Formula & Symmetry & Theory & Shear modulus [GPa] & Young's modulus [GPa] \\
\hline
tetragonal Sc$_{3}$MgRu$_{2}$ & P4/mmm, no. 123 & r2SCAN meta-GGA & 43 & 111 \\
orthorhombic SrAuCd & Pnma, no. 62 & r2SCAN meta-GGA & 19 & 51 \\
monoclinic BaIn$_{2}$F$_{8}$ & C2/m, no. 12 & r2SCAN meta-GGA & 37 & 100 \\
monoclinic CoMn$_{2}$Ti$_{2}$S$_{8}$ & C2/m, no. 12 & r2SCAN meta-GGA & 36 & 91 \\